First-principles data

CuC3N3H5SBr (space group P21/c) by r²SCAN+rVV10 → formation energy -0.1 eV per atom
hexagonal dicobalt germanide by r²SCAN+rVV10 → density 9.27 g/cm³, energy above competing phases 131 meV/atom, cohesive energy 4.62 eV/atom, states at Fermi level 0.62 per eV per atom; vs lab value: density 8.91 g/cm³ (hexagonal)
Ga7Li2 (space group R3m), (10-10) surface plane by r²SCAN (remark: may be polar) → surface energy 0.9 J/m²
InZrPt2 (space group Fm-3m) by r²SCAN → density 13.69 g/cm³, energy above competing phases 58 meV/atom, cohesive energy 5.77 eV/atom, states at Fermi level 0.52 per eV per atom
defect chalcopyrite CdGa2Te4 (space group I-4), temperature: 300, grain: 20, mass of: Cd, mass: 65.4 by Boltzmann equation in r²SCAN, with Cd's mass set to 65.4 → mean lattice thermal conductivity in grains of 20 nm at 300 K by the Boltzmann equation in r2SCAN, with one element's mass changed 1.12 W/(m K)
ε-iron monosilicide, NSP calculation by r²SCAN → volume 11 Å³ per atom
Mg4TeSe2S (space group P-4m2), (100) surface plane by r²SCAN → surface energy 0.5 J/m²
Be2MgTe3 (space group Imm2) by PBEsol → density 4.64 g/cm³, energy above competing phases 45 meV/atom
Fe21Mn2B6 (space group Fm-3m) by r²SCAN → formation energy -0.1 eV per atom
Ga2SnTe (space group I-42d) by r²SCAN+rVV10 → density 5.43 g/cm³, energy above competing phases 41 meV/atom, cohesive energy 3.18 eV/atom
Ge5Te6 (space group R-3m) by Boltzmann equation in r²SCAN+rVV10 (remark: without scattering by electrons; metallic, and in good metals electrons carry most of the heat; the lattice part leaves out scattering by electrons, so may be too high) → electronic thermal conductivity by Wiedemann Franz at 300 K (r2SCAN) 6.90 W/(m K), mean lattice thermal conductivity at 300 K by the Boltzmann equation in r2SCAN 1.80 W/(m K)
TaTe2 (space group P63/mmc), wavelength: 633, thickness: 10 by r²SCAN, for the best-conducting or the mean polarisation (remark: above a zero of ε1 at 0.81 eV that is too damped to count) → energy of the lowest plasmon for the best-conducting or the mean polarisation 19.47 eV
ZnCu2B2O6 (space group P21/c) by r²SCAN+U → formation energy -1.8 eV per atom
Pd3Ba2 (space group Cmce) by r²SCAN → phonon-limited resistivity at 300 K along the best direction in r2SCAN, with any correction for spin-orbit coupling 26.78 μΩ cm
Pa3Ru9B2 (space group P-3m1) by r²SCAN → volume 15 Å³ per atom
Sc3Se2S2 (space group C2/m) by r²SCAN+rVV10 → formation energy -2.1 eV per atom
Ti3NiS6 (space group R-3), (0001) surface plane by r²SCAN → work function 5.0 eV
delta-yttrium(III) sulfide by r²SCAN → shear modulus 34 GPa, Young's modulus 87 GPa
Al2InSb3 (space group Cc) by r²SCANh → magnetic moment 0.0 μB per atom
SnCr4S8 (space group F-43m), temperature: 300 by Boltzmann equation in r²SCAN+U → mean width of the phonons, as a share of their frequency, at 300 K by the Boltzmann equation in r2SCAN+U 0.58 %, share of the lattice thermal conductivity that is tunnelling between modes at 300 K by the Boltzmann equation in r2SCAN+U 1.27 %
Fe13Ge2 (space group P-1), (11-2) surface plane by r²SCAN → surface energy 2.1 J/m²
Hf4Os3Ir (space group Im-3m) by r²SCAN → volume 17 Å³ per atom
Mo7Zr (space group P4/mmm) by anisotropic Eliashberg theory in r²SCAN → superconducting temperature by anisotropic Eliashberg theory in r2SCAN 0.2 K
cubic spinel cadmium chromite by r²SCAN → shear modulus 56 GPa, Young's modulus 152 GPa
ScB3O6 (space group C2) by r²SCAN, from the elastic constants → longitudinal sound speed of a polycrystal 6.74 km/s, shear sound speed of a polycrystal 3.20 km/s, Debye temperature from the elastic constants 394 K
InMgAgS3 (space group Cm) by r²SCAN+rVV10 → density 4.02 g/cm³, energy above competing phases 34 meV/atom, cohesive energy 3.71 eV/atom
spinel cadmium ferrite by PBEsol+DMFT at 600 K with no U on the anions, paramagnetic, at long wavelengths → long-wave refractive index by DMFT 2.054; vs lab value: refractive index 2.39 (at 589 nm)
IrCdSr3O6 (space group R-3c) by r²SCAN → formation energy -2.2 eV per atom
MnIr2 (space group I4/mmm) by r²SCAN+rVV10 → volume 14 Å³ per atom
PtGeSe (space group Pca21) by r²SCAN+rVV10 → formation energy -0.6 eV per atom
SbSiTe3 (space group R-3) by r²SCAN+rVV10, quasi-harmonic to first order → mean linear thermal expansion at 300 K by r2SCAN 11.9 10⁻⁶/K, mean linear thermal expansion from 300 to 1000 K by r2SCAN 12.1 10⁻⁶/K, mean Grüneisen parameter at 300 K by r2SCAN 0.63, thermal pressure coefficient at 300 K by r2SCAN 0.75 MPa/K
Mg5Te4S (space group I-4m2) by r²SCAN+rVV10 → largest coupling of a longitudinal thickness vibration 1.1 %, largest longitudinal piezoelectric strain coefficient 5.6 pC/N, largest longitudinal piezoelectric stress coefficient 0.22 C/m², largest transverse coefficient e31,f of a clamped film 0.22 C/m², largest longitudinal piezoelectric voltage coefficient 85.3 mV m/N, largest harvesting figure e31,f²/ε 0.7 GPa